Calculated properties

| Formula | Symmetry | System | Method | Remark | Surface energy [J/m^2] | lab value |
|---|---|---|---|---|---|---|
| Fe3Al2Si4 | Cmcm | (114) surface, no spin | DFT (r2SCAN) | - | 2.01 | - |
| Mo2Mn3Si(10-10) | No. 194 | - | DFT (r2SCAN) | - | 2.37 | - |
| YAG (Y3Al5O12) | - | (100) face | DFT (r2SCAN) | may be polar | 2.56 | - |
| NaBa2N(01-18) | No. 160 | - | DFT (r2SCAN) | - | 0.24 | - |
| Ca3Ga2O6(100) | No. 139 | - | DFT (r2SCAN) | - | 0.99 | - |
| CaAlO(BO3) | No. 37 | (010) face | DFT (r2SCAN) | - | 0.44 | - |
| half-Heusler TiRhSb | F-43m | (100) surface | DFT (r2SCAN) | may be polar | 1.95 | - |
| KNaZn3O4(001) | No. 8 | - | DFT (r2SCAN) | - | 0.67 | - |
| La2InGe2 | P4/mbm | (301) surface | DFT (r2SCAN) | - | 0.89 | - |
| LiSr2GaAs2F2(102) | No. 115 | - | DFT (r2SCAN) | may be polar | 0.63 | - |
| γ-CuI(331) | No. 216 | - | DFT (r2SCAN) | - | 0.19 | - |
| ordered Cd0.8Zn0.2Se(530) | No. 36 | - | r2SCAN+rVV10 | - | 0.45 | - |
| Sc3GaO6 | R-3 | (21-31) surface | DFT (r2SCAN) | - | 1.40 | - |
| A15 Mo3Si(211) | No. 223 | - | DFT (r2SCAN) | - | 2.82 | - |
| Al2SiSe(211) | No. 122 | - | r2SCAN+rVV10 | - | 0.97 | - |
| YZr4N4(100) | No. 87 | - | DFT (r2SCAN) | - | 1.86 | - |
| Bi2FeGaO6(010) | No. 7 | - | r2SCAN+U | - | 0.89 | - |
| Al | Fm-3m | (100) surface | DFT (r2SCAN) | - | 1.09 | Al (fcc, Fm-3m): mean surface energy = 1.14 J/m² |
| CaAuP(10-13) | No. 194 | - | DFT (r2SCAN) | - | 0.89 | - |
| ThHg2Sn | I4/mmm | (101) surface | DFT (r2SCAN) | - | 0.71 | - |
| B2 TiCo(111) | No. 221 | - | DFT (r2SCAN) | - | 2.71 | - |
| BaYTl2(103) | No. 123 | - | DFT (r2SCAN) | - | 0.66 | - |
| Hf2Fe3Si(10-13) | No. 194 | - | r2SCAN+rVV10 | - | 2.89 | - |
| tetragonal Fe3B | I-4 | (310) surface | DFT (r2SCAN) | - | 2.61 | - |